monoclinic HfO2 (P21/c), Fe on Hf's site, charge +2, spin 3, about C1 symmetry, nucleus: O with 1 Fe at 2.21 Å and 2 Hf at 2.22 to 2.26 Å, 2.21 Å from the atom with the most spin by HSE06 hybrid DFT (remark: a lower, rearranged state exists) -> isotropic ¹⁷O hyperfine coupling a -16.6 MHz, axial ¹⁷O hyperfine coupling b (A∥ = a + 2b) -20.0 MHz, quadrupole coupling eQVzz/h of ¹⁷O -14.0 MHz, field-gradient asymmetry η 0.16, net spin on the atom (in its Voronoi cell) 0.956 electrons, net s spin on the atom (in its PAW sphere) 0.019 electrons
alpha-quartz silica (P3_221), H_i-Al_Si pair, charge -1, spin 1/2, about C1 symmetry, nucleus: O with 1 Si at 1.57 Å and 1 Al at 1.73 Å, 2.42 Å from the atom with the most spin by PBEsol on HSE06 geometries (remark: this charge is never the stable one) -> isotropic ¹⁷O hyperfine coupling a -10.0 MHz, axial ¹⁷O hyperfine coupling b (A∥ = a + 2b) -6.08 MHz, quadrupole coupling eQVzz/h of ¹⁷O -3.44 MHz, net spin on the atom (in its Voronoi cell) 0.035 electrons
alpha-alumina, V_Al, charge +3, spin 2, about C1 symmetry, nucleus: O with 4 Al at 1.88 to 2.03 Å, 2.47 Å from the atom with the most spin by r²SCAN on HSE06 geometries (remark: a lower, rearranged state exists; the state is in doubt; the ground state is unsure; in a test radical the isotropic part was over 25% off the all-electron value) -> isotropic ¹⁷O hyperfine coupling a -7.51 MHz, axial ¹⁷O hyperfine coupling b (A∥ = a + 2b) -7.70 MHz